First-principles data

formula  symmetry  functional  result
Al1 In1 N3 Sc1  P3m1  PET-MAD-S 1.6 (machine-learned potential)  shear modulus (Hill average) 134.4 GPa; Young's modulus (Hill average) 334.4 GPa; elastic constant C11 418.7 GPa; elastic constant C12 139.5 GPa; elastic constant C13 94.73 GPa; elastic constant C33 462.0 GPa
Pb4 Se1 Te3  Pm-3m  GGA-PBE  shear modulus (Hill average) 24.36 GPa; Young's modulus (Hill average) 60.86 GPa; Poisson's ratio (Hill average) 0.249; longitudinal speed of sound in a polycrystal 3.046 km/s; transverse speed of sound in a polycrystal 1.761 km/s; elastic Debye temperature 179.5 K
Bi1 K1 Sn1  P6_3mc  PET-OMAD-S (machine-learned potential)  shear modulus (Hill average) 11.04 GPa; Young's modulus (Hill average) 27.90 GPa; elastic constant C11 36.09 GPa; elastic constant C12 15.20 GPa; elastic constant C13 11.85 GPa; elastic constant C33 28.83 GPa
AlBN2  R3m  GGA-PBEsol  shear modulus (Hill average) 141.3 GPa; Young's modulus (Hill average) 357.3 GPa; elastic constant C11 432.9 GPa; elastic constant C12 174.3 GPa; elastic constant C13 100.8 GPa